Simulation summary

ordered AgCNTe0.75S0.25 (space group Pm, No. 6), +4.5% isotropic strain within the (001) plane by DFT-PBEsol (remark: doubtful) -> imaginary refractive index (589 nm) 0.154
ordered In0.5Al0.5Sb0.25As0.75 (space group Cmmm, No. 65) by r²SCAN+rVV10 (remark: doubtful) -> imaginary refractive index (589 nm) 2.369
PbS (space group Cmcm) by RS-DDH (remark: doubtful) -> imaginary refractive index (589 nm) 0.440
ordered W0.75Mo0.25O3 (space group I4mm, No. 107) by DFT-PBEsol (remark: doubtful) -> imaginary refractive index (589 nm) 0.593